{"formula": "intermetallic Mg2PtAg", "sg": "Fm-3m", "xc": "DFT (r2SCAN)", "nearest neighbours (Mg–Ag) [Å]": 2.78, "nearest neighbours (Mg–Pt) [Å]": 2.78}
{"formula": "BaPd2Ge", "sg": "Pmmn", "xc": "DFT (r2SCAN)", "formation energy [eV per atom]": -0.71}
{"formula": "lithium barium zirconium fluoride LiBaZr2F11", "sg": "I4/m", "xc": "DFT (r2SCAN)", "bulk over shear modulus": 2.02, "longitudinal sound speed [km/s]": 4.80, "transverse sound speed [km/s]": 2.62, "mean sound speed [km/s]": 2.92, "Debye temperature [K]": 374, "minimum lattice thermal conductivity [W/(m K)]": 1.0}
{"formula": "dashkovaite (magnesium formate dihydrate)", "xc": "r2SCAN+rVV10 shifted to the HSE06 gap", "refractive index at 589 nm (along b)": 1.50, "refractive index at 589 nm (at 42° from c)": 1.50, "refractive index at 589 nm (at 34° from a)": 1.57}